tetragonal Ta$_2$CrPd$_9$ [P4/mmm], neutral Vac$_\text{Pd}$ (site 1 of 4), 24-atom supercell by PBEsol+DMFT -> largest lasting moment of a d shell in the paramagnet 4.576 μB, largest instantaneous moment of a d shell 4.625 μB
cubic Cr$_3$Al [Pm$\bar{3}$n] by PBEsol+DMFT -> largest lasting moment of a d shell in the paramagnet 0.165 μB, largest instantaneous moment of a d shell 1.986 μB
TiFe2Al5 [I4/mmm] by PBEsol+DMFT -> largest lasting moment of a d shell in the paramagnet 1.518 μB, largest instantaneous moment of a d shell 2.120 μB, mass enhancement of the quasiparticles 3.606
Mg15Mn [P-6m2], neutral Mg vacancy (site 3 of 5), 48-atom cell by PBEsol+DMFT -> largest lasting moment of a d shell in the paramagnet 3.349 μB, largest instantaneous moment of a d shell 3.463 μB